Calculated properties

r2SCAN+rVV10 predicts that CuSn3O4 (Fmm2) (remark: doubtful) has a hole mass (harmonic mean over directions) of 1.133 m_e.
PBEsol gives orthorhombic hafnium zirconium oxide (Hf3ZrO8) (Pmm2) a calculated smallest direct gap of 4.475 eV.
PBEsol predicts that tetragonal zirconium iron tin carbide (Zr2Fe4SnC) (P4/mmm) has a volume of 12.9 Å³ per atom.
PBE predicts that monoclinic GeHf3O8 (P2/m) has a volume of 12.0 Å³ per atom.